Formula  Method  Remark  Result
a single F adatom on Cu(111)  transition-state theory on RPBE with r2SCAN+rVV10's prefactor  the same calculation in r2SCAN+rVV10 missed its lab check on barriers; only a scale, as the barrier is under 3 kT  hopping rate per path in the easiest direction at 25 °C 2.6e+11 s⁻¹; hopping rate per path in the easiest direction at 100 °C 4.4e+11 s⁻¹; hopping rate per path in the easiest direction at 250 °C 8.1e+11 s⁻¹; hopping rate per path in the easiest direction at 400 °C 1.1e+12 s⁻¹
single copper adatom on Ru(0001) whose surface layer is a quarter Ir  transition-state theory on PBEsol with r2SCAN+rVV10's prefactor  not checked against measurements; the added element's arrangement is assumed; only a scale, as the barrier is under 3 kT  hopping rate per path in the easiest direction at 400 °C 1.3e+11 s⁻¹
Mo/Rh(111) (single adatom, 1.5% biaxial compression)  transition-state theory on PBEsol  not checked against measurements  hopping rate per path in the easiest direction at 25 °C 340000 s⁻¹; hopping rate per path in the easiest direction at 100 °C 8.8e+06 s⁻¹; hopping rate per path in the easiest direction at 250 °C 3.5e+08 s⁻¹; hopping rate per path in the easiest direction at 400 °C 2.7e+09 s⁻¹
single tungsten adatom on Mo(110) whose surface layer is a quarter Sn  transition-state theory on r2SCAN+rVV10  not checked against measurements; the added element's arrangement is assumed  hopping rate per path in the easiest direction at 25 °C 2.2e-23 s⁻¹; hopping rate per path in the easiest direction at 100 °C 2.4e-16 s⁻¹; hopping rate per path in the easiest direction at 250 °C 2.5e-08 s⁻¹; hopping rate per path in the easiest direction at 400 °C 0.00069 s⁻¹
one adsorbed tungsten atom on the (100) surface of W  transition-state theory on PBEsol with r2SCAN+rVV10's prefactor  the same calculation in r2SCAN+rVV10 missed its lab check on barriers; probably depends on the cell's size  hopping rate per path in the easiest direction at 25 °C 9.3e-21 s⁻¹; hopping rate per path in the easiest direction at 100 °C 3.1e-14 s⁻¹; hopping rate per path in the easiest direction at 250 °C 8.4e-07 s⁻¹; hopping rate per path in the easiest direction at 400 °C 0.011 s⁻¹
Ir/Ta(110) (single adatom, 3% biaxial compression)  transition-state theory on r2SCAN+rVV10  not checked against measurements  hopping rate per path in the easiest direction at 25 °C 0.23 s⁻¹; hopping rate per path in the easiest direction at 100 °C 84 s⁻¹; hopping rate per path in the easiest direction at 250 °C 71000 s⁻¹; hopping rate per path in the easiest direction at 400 °C 2.9e+06 s⁻¹
Cu adatom on Ir(100)  transition-state theory on r2SCAN+rVV10  this method missed its lab check on barriers  hopping rate per path in the easiest direction at 25 °C 2.2 s⁻¹; hopping rate per path in the easiest direction at 100 °C 630 s⁻¹; hopping rate per path in the easiest direction at 250 °C 390000 s⁻¹; hopping rate per path in the easiest direction at 400 °C 1.4e+07 s⁻¹